W2C (P-31m), Na migration by the interstitial mechanism
functional: r²SCAN
remark: not checked against measurements
barrier to migration parallel to the (001) plane: 1.47 eV
migration energy for three-dimensional diffusion: 2.78 eV
transition-state solution energy of Na, highest saddle, vs. elemental bulk Na: 7.74 eV

polar orthorhombic (Pca21) HfO2 with Sr on 3.12% of the cation sites and Nb on 6.25% of the cation sites, fully relaxed, one Hf29Nb2SrO64 special quasirandom structure (SQS), single-domain, x_1 along the long axis and x_3 along P, with P referenced to fluorite
functional: LDA
remark: not checked against measurements
piezoelectric modulus e33: -1.49 C/m2
piezoelectric modulus e31: -1.39 C/m2
piezoelectric modulus e32: -1.40 C/m2
piezoelectric modulus e15: -0.14 C/m2
piezoelectric modulus e24: 0.77 C/m2

amorphous Ga2O3, O atom (bonded to 3 Ga; 2.68 Å from the defect) at an O vacancy (charge 0; the missing O was bonded to 3 Ga; nearest metals Ga at 1.4 Å, Ga at 1.6 Å, Ga at 2.3 Å, Ga at 3.1 Å and Ga at 3.6 Å)
functional: r²SCAN
remark: such values missed their lab check; a learned potential made the glass
oxygen-17 quadrupolar coupling C_Q: 5.79 MHz
quadrupolar asymmetry parameter ηQ: 0.46

a shorted capacitor of wurtzite Al0.67Sc0.33N (0001) between Mo(110) electrodes, 8 cation planes thick, ordered alloy with zigzag chains of the rarer cation, bcc Mo strained to fit the film, abrupt single-domain model, with 1/3 H added for each outermost cation at its top interface, polarized toward the top interface, at the interface that the polarization points away from
functional: r2SCAN+rVV10
remark: not checked against measurements
areal density of N(film)–Mo(electrode) contacts: 19.3 per nm²
minimum distance between N in the film and Mo in the electrode: 2.06 Å
mean interfacial bond length between film N and electrode Mo: 2.33 Å
areal density of Al(film)–Mo(electrode) contacts: 13.3 per nm²
minimum distance between Al in the film and Mo in the electrode: 2.66 Å
mean interfacial bond length between film Al and electrode Mo: 2.92 Å

(100) surface of Si0.5Ge0.5, reconstructed p(2×2) with buckled dimers and initially bare, after adsorbing 8.2 H per square nanometre, 1.23 nm² surface cell
functional: HSE06//r2SCAN+rVV10
remark: a rebuilt layer, which a real surface needn't reach; one random arrangement of the alloy; r2SCAN+rVV10 missed its lab check on level shifts
VBM of the upper half of the slab vs. vacuum: -5.27 eV
CBM of the slab's upper half vs. vacuum: -3.37 eV

short-circuited Rh(111)/Hf0.5Zr0.5O2(111)/Rh(111) capacitor with the film in the ferroelectric Pca2_1 phase, 6 cation planes thick, ordered alloy, fcc Rh strained to fit the film, abrupt single-domain model, polarization counted from cubic fluorite, with 1/2 O removed and 1/2 N added for each outermost cation at its top interface
functional: LDA on r2SCAN+rVV10 geometries
remark: not checked against measurements
ΦBn(P↑) − ΦBn(P↓), averaged over both interfaces: -0.14 eV
Eup − E_down per unit area: -0.05 J m-2

H2O* + O* → 2 OH* on Rh(211) with 7.5 O/nm² precoverage, surface cell area 1.07 nm²
functional: RPBE//rev-vdW-DF2
remark: not checked against measurements
ΔE_rxn (species adsorbed separately): -0.61 eV

B substituting for Si at the coincidence interface of Si-terminated NiSi2(111) with O-terminated α-quartz SiO2(0001), one solute atom per 0.88 nm², matched at 7:4 surface cells, rotated by 19.1°, SiO2 strained by 2.4% and 2.4%
functional: RPBE
remark: the same calculation in r2SCAN missed its lab check; an idealized interface, with no sites tried inside the SiO2; the partner has distorted; the conductor would break within itself first; the bare oxygen-rich face may have a lower form
Rice-Wang change in work of separation per solute atom, solute on the NiSi2 fracture surface (negative if embrittling): 0.13 eV

MgO2Zn (Pmc2_1), F-for-O substitution (F_O), ordered alloy, Wyckoff position 2a, neighbors: 2 Mg + 2 Zn, mean distance 1.98 Å, elemental reservoirs
functional: r2SCAN with HSE06 band edges
remark: not checked against measurements
E_form (EF at midgap): -1.42 eV
defect charge state q (EF at midgap): 1 e

cubic Y2O3 (Ia-3), F on O's site next to a vacancy of Y, charge -1, spin 1/2, on the Y site with 6 O at a mean 2.28 Å, about C1 symmetry, nucleus: O with 4 Y at 2.27 to 2.37 Å, 2.76 Å from the atom with the most spin
functional: r2SCAN on HSE06 geometries
remark: this charge is never the stable one
oxygen-17 quadrupole coupling constant (QCC): -0.78 MHz
atomic spin population (Voronoi partitioning): 0.062 electrons

the reaction N2H4* → NH2NH* + H* on Ir(111) precovered with 7.8 CO per nm², 1.03 nm² cell
functional: RPBE//rev-vdW-DF2
remark: the layer rearranges into a higher form than its reference, and a lower one may exist
forward barrier Ea,fwd, referenced to the adsorbed reactant: 0.82 eV
activation energy of the reverse reaction from the separately adsorbed products: 0.83 eV
difference in gas-referenced transition-state energy between the covered and clean surfaces (covered − clean): 0.82 eV

CW (P-6m2), S_i diffusion, host C pushed off its site and replaced by S in the relaxed initial state
functional: RPBE on rescaled r2SCAN geometries
remark: not checked against measurements; the small cell strains the saddle, raising its energy; a lower path may have been missed
Em (3D diffusion, without ZPE): 4.86 eV
migration energy Em for three-dimensional diffusion including r2SCAN ZPE: 4.86 eV

nitrided GeO2 on Ge(001), Ge atom (bonded to 3 Ge at 2.53 to 2.64 Å; 0.0 Å from the defect's centre; 0.5 Å into the Ge from the interface) at a Ge dangling bond (backed by three Ge) (charge -1; 0.5 Å into the Ge from the interface) in a stack
functional: PBEsol ΔSCF on HSE06 geometries
remark: atoms' shifts narrowly missed their lab check; one small model of the interface
Ge 2p core-level shift relative to the mean binding energy inside defect-free Ge: -0.81 eV
Ge 2p core-level shift in the initial-state approximation, relative to the average for atoms inside the germanium in the absence of the defect: -0.83 eV
final-state component of the Ge 2p CLS (vs. defect-free Ge interior average): 0.02 eV

bare (-111) surface of monoclinic HfO2, Cl atom (bonded to Si, and to Hf of the surface; Cl-Si 2.15 Å, Cl-surface Hf 2.83 Å) of intact adsorbed Si2Cl6, areal coverage of 0.76 per square nanometer
functional: PBEsol ΔSCF on r2SCAN+rVV10 geometries
remark: its lab check passed, but had no case like this; at best metastable, as a reacted form is lower
Cl 2p3/2 binding energy (referenced to the vacuum level of the adsorbate-free surface, calibrated to one measured line): 205.04 eV

reaction AlH2(iPr-amd)* → AlH2* + iPr-amd* on Al/Cu-terminated η2-CuAl(001) (axes b < c < a), iPr-amd: N,N'-diisopropylacetamidinate
functional: RPBE//rev-vdW-DF2
remark: this method puts whole depositions too far uphill
ΔE_rxn (species adsorbed separately): -0.07 eV

(101) surface of α-cristobalite SiO2 with 4.9 Q³ silanols per nm², reaction La-O-H* + SiH3(NiPr2) → La-O-SiH3* + HNiPr2 (next cycle's ligand exchange; following O-H* + LaCp3 → O-La(C5H5)2* + CpH and then O-La(C5H5)2* + H2O → O-La(C5H5)(OH)* + CpH and then O-La(C5H5)(OH)* + H2O → O-La(OH)2* + CpH; the grafted La is bonded to two O and two OH of the surface), 1.63 nm² supercell
functional: rev-vdW-DF2//r2SCAN+rVV10
remark: not checked against measurements; the reference surface relaxed to a lower form; the starting fragment isn't quite the equation's
ΔE_ads of the pre-reaction complex (negative when bound): -1.09 eV
ΔE_rxn (separated reactants → separated products): -0.49 eV
reaction energy ΔE at the best site sampled, with reactants and products at infinite separation: -0.61 eV
ΔE (separated reactants → adsorbed products, before desorption): -1.20 eV
energy change on desorption of the product molecule (adsorbed → gas): 0.70 eV